Calculated properties

formula, symmetry, system, functional, remark, result
TiGeSi, "C2/m, No. 12", on the lattice of MoGeSi, PBEsol, -, density of states within about 0.2 eV of the Fermi energy 0.836 states/eV per atom; orientationally averaged ρλ figure of merit 7.839 10⁻¹⁶ Ω m²
Ag2Ti, "I4/mmm, No. 139", -, PBEsol, -, heat of formation 0.01 eV atom⁻¹
Hg4Cd2Te3SSe2, "P1, No. 1", -, PET-OMAD-S (machine-learned potential), -, G_Hill 12.99 GPa; polycrystalline Young's modulus (Hill) 35.58 GPa; highest Γ-point phonon frequency of the simulation cell 248.5 cm^-1; alloy formation enthalpy from the Cmc21 parent compounds CdHg2S2Se and CdHg2Te2Se 7.165 meV per atom; Poisson's ratio ν_H in the Hill approximation 0.370; longitudinal sound speed in the polycrystalline material 2.954 km/s
KCsSe, "P4/nmm, No. 129", -, PET-OMAD-S (machine-learned potential), -, G_Hill 6.59 GPa; polycrystalline Young's modulus (Hill) 17.29 GPa; elastic constant C11 25.52 GPa; elastic constant C12 5.75 GPa; elastic constant C13 13.19 GPa; elastic constant C33 25.07 GPa
IrTiAs, "P-62m, No. 189", -, LDA, doubtful: it includes the strain energy of another functional's geometry, heat of formation -0.67 eV atom⁻¹
Y2AlN3, Immm, +2.4% biaxial strain in the (010) plane, HISS, -, theoretical smallest valence-to-conduction band gap at the same k-point 2.921 eV
IrCoRu2Mo2Si6, "Fmm2, No. 42", +1.2% shear strain between [010] and [001], optB88-vdW, -, theoretical bandgap energy 0.00 eV
zircon-type LuPO4, I41/amd, +3% uniaxial strain along [001], PBEsol, -, strain energy E_s 9.192 meV per atom; uniaxial stress (tension positive) 8.331 GPa